{"formula": "MgCr6Ge6", "sg": "Amm2, #38", "xc": "r²SCAN", "net magnetic moment μ [μB per atom]": 0.00}
{"formula": "Al2RhBr8", "sg": "C2/m", "xc": "r2SCAN+rVV10", "net magnetic moment μ [μB per atom]": 0.00}
{"formula": "CuCd2TeO6", "sg": "C2/m, #12", "xc": "r²SCAN", "net magnetic moment μ [μB per atom]": 0.00}
{"formula": "LaY2Sn", "sg": "P4/mmm, #123", "xc": "r²SCAN", "net magnetic moment μ [μB per atom]": 0.38}
{"formula": "CsSrPuBr6", "sg": "P-31c, #163", "xc": "r2SCAN+U", "net magnetic moment μ [μB per atom]": 0.56}
{"formula": "Cu3(TeO3)2F2", "sg": "C2/m, #12", "xc": "r2SCAN+U+rVV10", "net magnetic moment μ [μB per atom]": 0.00}
{"formula": "NiIr2Se5", "sg": "Cmcm, #63", "xc": "r2SCAN+rVV10", "net magnetic moment μ [μB per atom]": 0.00}
{"formula": "PaCuPO", "sg": "P4/nmm, #129", "xc": "r²SCAN", "net magnetic moment μ [μB per atom]": 0.22}